First-principles data

crystal & system & theory & remark & result \\
\hline
isolated neutral Se–Zr atom pair & state: lowest found, energy reference: free atoms & scalar-relativistic MP2 & not checked against measurements & interaction potential at an internuclear distance of 0.4 Å 4022.7 eV; interaction potential at an internuclear distance of 0.45 Å 2900.3 eV; interaction potential at an internuclear distance of 0.5 Å 2150.4 eV; interaction potential at an internuclear distance of 0.6 Å 1140.2 eV; interaction potential at an internuclear distance of 0.7 Å 650.7 eV; interaction potential at an internuclear distance of 0.8 Å 399.3 eV \\
isolated neutral Xe–Cs atom pair & state: lowest found, energy reference: free atoms & scalar-relativistic r2SCAN & not checked against measurements & interaction potential at an internuclear distance of 3.75 Å 0.083 eV; interaction potential at an internuclear distance of 4 Å 0.039 eV \\
isolated neutral K–Sr atom pair & state: lowest found, energy reference: free atoms & scalar-relativistic LDA & not checked against measurements & interaction potential at an internuclear distance of 0.6 Å 763.4 eV; interaction potential at an internuclear distance of 0.7 Å 481.0 eV; interaction potential at an internuclear distance of 0.8 Å 315.0 eV; interaction potential at an internuclear distance of 0.9 Å 208.5 eV; interaction potential at an internuclear distance of 1 Å 139.6 eV; interaction potential at an internuclear distance of 1.1 Å 96.23 eV \\
isolated neutral Ge–Bi atom pair & state: lowest found, energy reference: free atoms & scalar-relativistic PBE0 & not checked against measurements & interaction potential at an internuclear distance of 0.8 Å 593.7 eV; interaction potential at an internuclear distance of 0.9 Å 363.9 eV; interaction potential at an internuclear distance of 1 Å 225.2 eV \\
isolated neutral B–As atom pair & state: lowest found, energy reference: free atoms & scalar-relativistic ωB97M-V & not checked against measurements & interaction potential at an internuclear distance of 0.1 Å 11471.0 eV; interaction potential at an internuclear distance of 0.125 Å 7942.8 eV; interaction potential at an internuclear distance of 0.15 Å 5735.1 eV; interaction potential at an internuclear distance of 0.2 Å 3258.5 eV; interaction potential at an internuclear distance of 0.25 Å 2033.6 eV; interaction potential at an internuclear distance of 0.3 Å 1370.3 eV \\
isolated neutral Na–Ru atom pair & state: lowest found, energy reference: free atoms & scalar-relativistic PBE0 & not checked against measurements & interaction potential at an internuclear distance of 0.2 Å 9021.7 eV; interaction potential at an internuclear distance of 0.25 Å 5551.7 eV; interaction potential at an internuclear distance of 0.3 Å 3615.2 eV; interaction potential at an internuclear distance of 0.35 Å 2483.0 eV; interaction potential at an internuclear distance of 0.4 Å 1780.8 eV; interaction potential at an internuclear distance of 0.45 Å 1305.0 eV \\
isolated neutral Sb–Tl atom pair & state: lowest found, energy reference: free atoms & scalar-relativistic MP2 & not checked against measurements; lacks spin-orbit coupling, which matters here & interaction potential at an internuclear distance of 2 Å 3.291 eV; interaction potential at an internuclear distance of 2.2 Å 0.606 eV; interaction potential at an internuclear distance of 2.4 Å -0.524 eV; interaction potential at an internuclear distance of 2.6 Å -1.042 eV \\
isolated neutral K–Ga atom pair & state: lowest found, energy reference: free atoms & scalar-relativistic r2SCAN & not checked against measurements & interaction potential at an internuclear distance of 1.1 Å 64.01 eV; interaction potential at an internuclear distance of 1.2 Å 43.17 eV; interaction potential at an internuclear distance of 1.3 Å 29.32 eV; interaction potential at an internuclear distance of 1.4 Å 20.12 eV; interaction potential at an internuclear distance of 1.5 Å 13.99 eV; interaction potential at an internuclear distance of 1.6 Å 9.825 eV \\
isolated neutral B–Ar atom pair & state: lowest found, energy reference: free atoms & scalar-relativistic LDA & not checked against measurements & interaction potential at an internuclear distance of 0.7 Å 112.2 eV; interaction potential at an internuclear distance of 0.8 Å 71.32 eV; interaction potential at an internuclear distance of 0.9 Å 44.35 eV; interaction potential at an internuclear distance of 1 Å 27.38 eV; interaction potential at an internuclear distance of 1.1 Å 16.97 eV; interaction potential at an internuclear distance of 1.2 Å 10.64 eV \\
isolated neutral Xe–Ir atom pair & state: lowest found, energy reference: free atoms & scalar-relativistic PBE0 & not checked against measurements; lacks spin-orbit coupling, which matters here & interaction potential at an internuclear distance of 1.2 Å 138.8 eV; interaction potential at an internuclear distance of 1.3 Å 89.98 eV; interaction potential at an internuclear distance of 1.4 Å 58.13 eV; interaction potential at an internuclear distance of 1.5 Å 37.55 eV; interaction potential at an internuclear distance of 1.6 Å 24.16 eV; interaction potential at an internuclear distance of 1.8 Å 9.706 eV \\
isolated neutral Mn–Te atom pair & state: lowest found, energy reference: free atoms & scalar-relativistic PBE0 & not checked against measurements & interaction potential at an internuclear distance of 2.2 Å -1.960 eV \\
isolated neutral P–Te atom pair & state: lowest found, energy reference: free atoms & scalar-relativistic MP2 & not checked against measurements & interaction potential at an internuclear distance of 0.45 Å 1937.5 eV; interaction potential at an internuclear distance of 0.5 Å 1446.7 eV; interaction potential at an internuclear distance of 0.6 Å 862.4 eV; interaction potential at an internuclear distance of 0.7 Å 521.4 eV; interaction potential at an internuclear distance of 0.8 Å 319.3 eV; interaction potential at an internuclear distance of 0.9 Å 203.1 eV \\
an isolated pair of neutral Si and Sb atoms & lowest electronic state found, relative to the separate atoms & scalar-relativistic ωB97M-V & not checked against measurements & interaction potential at an internuclear distance of 0.25 Å 7651.6 eV; interaction potential at an internuclear distance of 0.3 Å 5103.1 eV; interaction potential at an internuclear distance of 0.35 Å 3542.4 eV; interaction potential at an internuclear distance of 0.45 Å 1803.2 eV; interaction potential at an internuclear distance of 0.5 Å 1336.0 eV; interaction potential at an internuclear distance of 0.6 Å 788.6 eV \\
an isolated pair of neutral Fe and Pt atoms & lowest electronic state found, relative to the separate atoms & scalar-relativistic LDA & not checked against measurements; lacks spin-orbit coupling, which matters here & interaction potential at an internuclear distance of 1 Å 141.0 eV; interaction potential at an internuclear distance of 1.1 Å 84.00 eV; interaction potential at an internuclear distance of 1.2 Å 49.74 eV; interaction potential at an internuclear distance of 1.3 Å 28.85 eV; interaction potential at an internuclear distance of 1.4 Å 15.92 eV; interaction potential at an internuclear distance of 1.5 Å 7.630 eV \\
isolated neutral Zr–Pb atom pair & state: lowest found, energy reference: free atoms & scalar-relativistic Hartree-Fock & not checked against measurements & interaction potential at an internuclear distance of 0.35 Å 11021.4 eV; interaction potential at an internuclear distance of 0.4 Å 7595.8 eV; interaction potential at an internuclear distance of 0.45 Å 5316.5 eV; interaction potential at an internuclear distance of 0.5 Å 3807.0 eV; interaction potential at an internuclear distance of 0.6 Å 2103.8 eV; interaction potential at an internuclear distance of 0.7 Å 1240.3 eV \\
isolated neutral Mg–Ni atom pair & state: lowest found, energy reference: free atoms & scalar-relativistic MP2 & not checked against measurements & interaction potential at an internuclear distance of 0.15 Å 11286.4 eV; interaction potential at an internuclear distance of 0.2 Å 6450.1 eV; interaction potential at an internuclear distance of 0.25 Å 4113.3 eV; interaction potential at an internuclear distance of 0.3 Å 2708.7 eV; interaction potential at an internuclear distance of 0.35 Å 1819.4 eV; interaction potential at an internuclear distance of 0.4 Å 1262.5 eV \\
isolated neutral S–Cl atom pair & state: lowest found, energy reference: free atoms & scalar-relativistic ωB97M-V & not checked against measurements & interaction potential at an internuclear distance of 0.15 Å 9748.1 eV; interaction potential at an internuclear distance of 0.2 Å 5608.0 eV; interaction potential at an internuclear distance of 0.25 Å 3534.5 eV; interaction potential at an internuclear distance of 0.3 Å 2415.2 eV; interaction potential at an internuclear distance of 0.35 Å 1751.8 eV; interaction potential at an internuclear distance of 0.4 Å 1247.5 eV \\
an isolated pair of neutral Zr and Hg atoms & lowest electronic state found, relative to the separate atoms & scalar-relativistic Hartree-Fock & not checked against measurements & interaction potential at an internuclear distance of 0.35 Å 10777.3 eV; interaction potential at an internuclear distance of 0.4 Å 7422.0 eV; interaction potential at an internuclear distance of 0.45 Å 5194.4 eV; interaction potential at an internuclear distance of 0.5 Å 3696.0 eV; interaction potential at an internuclear distance of 0.6 Å 2019.9 eV; interaction potential at an internuclear distance of 0.7 Å 1184.4 eV \\
an isolated pair of neutral Br and Au atoms & lowest electronic state found, relative to the separate atoms & scalar-relativistic MP2 & not checked against measurements; less sure, as one determinant describes the pair poorly & interaction potential at an internuclear distance of 0.6 Å 1731.8 eV; interaction potential at an internuclear distance of 0.7 Å 994.9 eV \\
isolated neutral Al–Ir atom pair & state: lowest found, energy reference: free atoms & scalar-relativistic PBE0 & not checked against measurements & interaction potential at an internuclear distance of 0.25 Å 9386.8 eV; interaction potential at an internuclear distance of 0.3 Å 5992.5 eV; interaction potential at an internuclear distance of 0.35 Å 4022.6 eV; interaction potential at an internuclear distance of 0.4 Å 2804.5 eV; interaction potential at an internuclear distance of 0.45 Å 1997.5 eV; interaction potential at an internuclear distance of 0.5 Å 1444.3 eV \\
an isolated pair of neutral Br and Re atoms & lowest electronic state found, relative to the separate atoms & scalar-relativistic MP2 & not checked against measurements; lacks spin-orbit coupling, which matters here; less sure, as one determinant describes the pair poorly & interaction potential at an internuclear distance of 2.2 Å -2.139 eV \\
isolated neutral P–Pt atom pair & state: lowest found, energy reference: free atoms & scalar-relativistic PBE0 & not checked against measurements; lacks spin-orbit coupling, which matters here & interaction potential at an internuclear distance of 1.6 Å 1.826 eV; interaction potential at an internuclear distance of 1.8 Å -2.722 eV; interaction potential at an internuclear distance of 2 Å -3.796 eV \\
an isolated pair of neutral Cl and Ca atoms & lowest electronic state found, relative to the separate atoms & scalar-relativistic Hartree-Fock & not checked against measurements & interaction potential at an internuclear distance of 0.15 Å 11754.2 eV; interaction potential at an internuclear distance of 0.2 Å 6752.2 eV; interaction potential at an internuclear distance of 0.25 Å 4324.4 eV; interaction potential at an internuclear distance of 0.3 Å 2949.6 eV; interaction potential at an internuclear distance of 0.35 Å 2025.4 eV; interaction potential at an internuclear distance of 0.4 Å 1437.0 eV \\
isolated neutral Pd–Sn atom pair & state: lowest found, energy reference: free atoms & scalar-relativistic Hartree-Fock & not checked against measurements & interaction potential at an internuclear distance of 0.35 Å 8828.2 eV; interaction potential at an internuclear distance of 0.4 Å 6090.4 eV; interaction potential at an internuclear distance of 0.45 Å 4402.0 eV; interaction potential at an internuclear distance of 0.5 Å 3277.8 eV; interaction potential at an internuclear distance of 0.6 Å 1874.4 eV; interaction potential at an internuclear distance of 0.7 Å 1075.0 eV \\